Simulation summary

transition-state theory on optB88-vdW//r2SCAN+rVV10 run on bare Mo(110), reaction Mo(CO)6 → Mo(CO)5* + CO* at a full inhibitor layer of trimethoxy(phenyl)silane (bound by SiPh(OMe)3 → SiC9H13O3* + ½ H2; 1.3 per nm²), 1.54 nm² cell, gas at 10 Pa (remark: not checked against measurements; from a constrained structure, not a true saddle; with estimated vibrations) finished: log10(k_rev/s⁻¹) at 250 °C = 8.9, base-10 logarithm of the reactive sticking coefficient, 250 °C = 0.0
ωB97M-V//ωB97X-D3(BJ) run on gas-phase DI process e⁻ + CHF2CH2 → 2e⁻ + CHF2⁺ + CH2, parent molecule: 2,2-difluoroethyl radical (remark: not checked against measurements) finished: reaction threshold energy from thermochemistry at 0 K = 13.01 eV
r2SCAN+rVV10 run on Mg-Zr co-doped wurtzite AlN with 12.5% Mg and 12.5% Zr on the cation sites, unstressed, disorder represented by a single Al36Mg6Zr6N48 quasirandom cell (remark: this method missed its lab check) finished: ion-clamped dielectric constant perpendicular to c = 4.75, electronic contribution-only relative permittivity ε_∞,33, 3 ∥ c = 5.00
ωB97X-D3(BJ) run on transition structure for the gas-phase insertion reaction between MoO2Br2 and SiF2 to give MoO2(SiBrF2)Br, singlet pathway finished: d(Mo–Br) of the breaking bond = 2.42 Å, MBO(Mo–Br) for the breaking bond = 0.97, interatomic distance R(Mo-Si) of the incipient bond = 3.37 Å, MBO of the forming Mo–Si bond = 0.19, interatomic distance R(Si-Br) of the incipient bond = 3.15 Å, MBO of the forming Si–Br bond = 0.10
r2SCAN+rVV10 run on Cr-doped monoclinic ZrO2 (P21/c) with Cr on 18.8% of cation sites and charge-compensating vacancies on 4.69% of O sites, unstressed, disorder represented by a single Zr26Cr6O61 quasirandom cell finished: Bader charge of Cr (average) = 1.86 e, Bader charge of Zr (average) = 2.67 e, Bader charge of O (average) = -1.32 e
CCSD(T)//ωB97X-D3(BJ) run on gas-phase dissociation Sb(vinyl) → Sb + C2H3 (remark: not checked against measurements) finished: bond dissociation energy (BDE) at 0 K = 2.37 eV
HSE06 (partly with r2SCAN force constants) + T-matrix and Boltzmann transport run on rock salt magnesium monoxide, vanadium on the Mg site, neutral charge state, spin moment 3 μ_B, defect density 1×10²⁰ cm⁻³ (remark: the same calculation in r2SCAN missed its lab check; leaves out scattering by the defect's spin or reorientation) finished: κ_L reduction at 300 K = 9.2 %, 1/κ_defective − 1/κ_pristine at 300 K = 1.9 m K/kW
ωB97M-V//ωB97X-D3(BJ) run on removal of one sulfur atom from an isolated WSCl3 molecule to leave WCl3 (remark: not checked against measurements) finished: bond dissociation energy (BDE) at 0 K = 4.76 eV
ωB97M-V//ωB97X-D3(BJ) run on gaseous W(NtBu)2(NMe2)⁺, cation of: bis(tert-butylimido)(dimethylamido)tungsten finished: spin multiplicity of the lowest electronic state = 1
transition-state theory on rev-vdW-DF2//r2SCAN+rVV10 run on AlN(0001), with NH2 on three in four of the top Al atoms and NH3 on the rest, bis(acetylacetonato)dioxomolybdenum adsorbed, 1.00 nm² cell (remark: not checked against measurements; crowded by its periodic images; the polar slab has an unscreened field) finished: Arrhenius parameter E_a of molecular desorption at 250 °C = 0.79 eV, log10 of the molecular desorption rate constant in s⁻¹ at 150 °C = 9.6, log10 of the molecular desorption rate constant in s⁻¹ at 250 °C = 11.4, log10 of the molecular desorption rate constant in s⁻¹ at 350 °C = 12.6
transition-state theory on rev-vdW-DF2//r2SCAN+rVV10 run on bare (111) face of copper, reaction HfCp(NMe2)3 → C11H22HfN3* + H* (by C-H scission; HfCp(NMe2)3 = (cyclopentadienyl)tris(dimethylamido)hafnium) at a full inhibitor layer of butylphosphonic acid (bound by BuPO3H2 → PC4H10O3* + ½ H2; 5.4 per nm²), 1.48 nm² periodic slab, gas held at 10 Pa (remark: not checked against measurements; a surface atom is drawn up, over an unknown barrier; from a constrained structure, not a true saddle; the inhibitors move aside, over an unknown barrier; with estimated vibrations) finished: decadic logarithm of the rate coefficient in s⁻¹ for reaction out of the adsorbed state at 250 °C = -23.2
LAK on r2SCAN geometries run on a-InGaZnO4 model prepared by cooling at 270 K/ps, In atom (neighbours O at 2.10, 2.12, 2.14 and 2.14 Å; nearest metal In at 3.13 Å; 2.18 Å from the defect) with the most spin in its sphere at an O vacancy (charge +1; the missing O was bonded to 2 In, 1 Ga and 1 Zn; nearest metals Ga at 1.9 Å, Zn at 2.0 Å, In at 2.2 Å, In at 2.3 Å and Ga at 3.7 Å) (remark: a learned potential made the glass; it may ionize in a larger cell; this form is never the stable one in HSE06) finished: N_s↑ − N_s↓ in the atom's PAW sphere = 0.048 electrons, p-electron spin moment of the atom within its PAW sphere = 0.020 electrons, d-projected spin population within the atomic PAW sphere = 0.004 electrons
DFT-PBEsol run on anatase TiO2, (001) film clamped to the lattice of CaRuO3, space group I41/amd (remark: not checked against measurements) finished: frequency of the lowest optical mode at Γ in the 24-atom cell without LO-TO splitting = 63 cm^-1, max. optical phonon freq. at Γ (24-atom cell, no NAC) = 788 cm^-1
r2SCAN+rVV10 run on tetragonal (P42/nmc) HfO2 with Ca on 6.25% of the cation sites and compensating vacancies on 3.12% of the O sites, clamped to the polar phase's (111) plane at -2% biaxial strain, in its own lowest orientation, one quasi-random Hf30Ca2O62 cell (remark: this method missed its lab check; the tetragonal cell is distorted, and is tetragonal only on average) finished: average clamped static dielectric constant = 22.1, out-of-plane static dielectric constant (constant strain, fourfold axis ~55° from the surface normal) = 24.1, lowest principal static dielectric constant at constant strain = 20.0, second-largest principal static permittivity at constant strain = 21.9, largest principal static dielectric constant at fixed strain = 24.4
DFT-r2SCAN run on C14 ReBe2, r2SCAN-optimized geometry finished: ⟨v_F⟩ = 6.48 ×10⁵ m/s
r2SCAN+rVV10 run on amorphous Si36N22C28H54 (SiCN:H, [H] = 39 at.%), reaction Si-C + NH3 → Si-NH2 + H-C of one molecule with one Si-C bond, at one 1.89 Å bond picked for a low product, with the attacked Si bonded to 1 H, 1 N and 2 C, and the leaving C to 1 H and 3 Si at angles of 90°, 110° and 146° to the bond, in the product (remark: the glass is a bond-switching model) finished: Bader effective charge of the Si being attacked = 2.93 e, leaving C Bader charge = -1.38 e, Bader charge of the molecule-derived N = -1.61 e, net Bader charge on the transferring H = 0.01 e
r2SCAN + T-matrix and Boltzmann transport run on C (Fd-3m), interstitial B, charge -1, no free-carrier scattering, 1e20 defects/cm³ (remark: this method missed its lab check on dopants that give free carriers) finished: phononic thermal conductivity k_ph at 200 K = 1730 W/m·K, phononic thermal conductivity k_ph at 400 K = 601 W/m·K, phononic thermal conductivity k_ph at 600 K = 467 W/m·K
ωB97X-D3(BJ) run on insertion reaction ScBr3 + SiCl2 → Sc(SiBrCl2)Br2 in the gas phase finished: internuclear separation of the reacting Sc–Br bond in the first reactant = 2.41 Å, Mayer's bond order for the reacting scandium-bromine bond in the first-listed reactant = 1.12, atomic charge of Sc in the first reactant from Hirshfeld population analysis = 0.59 e
DD-PBE0 on r2SCAN geometries run on a-SiO2 (1 OH : 6 Si) with a single Cu interstitial, charge q = +1, E_F − E_VBM = E_g/2, mean of the per-cell minimum-energy sites (remark: not checked against measurements; the glass is a bond-switching model) finished: E_sol vs. isolated Cu atom = -2.52 eV
r2SCAN ΔSCF on r2SCAN+rVV10 geometries run on amorphous SiO2 with 4.1 OH groups/nm², Si atom (in Cl2HOSi; bonded to O and 2 Cl, and to O of the surface) of the adsorbed product of the step O-SiCl3* + H2O → O-SiCl2(OH)* + HCl (earlier: SiCl4 binds at O-H and loses Cl as HCl), surface concentration Γ = 0.69 nm⁻² (remark: its lab check passed, but had no case like this; one small patch, and a learned potential made the glass; the surface is metastable, as it has a lower form; the product may have lower forms) finished: binding energy E_b of the silicon 2p3/2 level with respect to the vacuum level of the surface without adsorbates (calibrated to one measured line) = 109.09 eV, Si 2p3/2 core-level shift with respect to the substrate line = 0.23 eV, Si 2p3/2 XPS shift due to initial-state effects, measured from the substrate's own peak = 0.25 eV, final-state (screening) contribution to the Si 2p3/2 binding energy shift from the substrate line = -0.02 eV
optB88-vdW//rev-vdW-DF2 run on Al(CH3)_ads on nickel (111) (remark: the same calculation in rev-vdW-DF2 missed its lab check) finished: E_form (ref. Al(s), CH4(g), H2(g)) = -1.07 eV
RPBE//rev-vdW-DF2 run on AlBrI2 adsorbed on the Al-terminated (110) surface of γ-TiAl (remark: the same calculation in rev-vdW-DF2 missed its lab check; some starts fell apart, so it may be short-lived) finished: adsorption energy (negative values indicate binding) = -1.30 eV, formation energy relative to Al(s), HBr(g), HI(g) and H2(g) = -4.06 eV
ωB97M-V//ωB97X-D3(BJ) run on the gas-phase dissociation SbH2(NCO)⁻ → SbH2⁻ + NCO (remark: not checked against measurements) finished: 0 K dissociation energy = 2.67 eV
ωB97M-V/SMD//B3LYP-D4 with no outer waters run on the aqueous conversion of [NiCl2(OH)(H2O)3]⁻ (octahedral, triplet) to [NiCl2(OH)(H2O)2]⁻ (square pyramidal, triplet), balanced by liquid water (remark: not checked against measurements) finished: standard free energy change ΔG° at 25 °C = 1.3 kJ mol⁻¹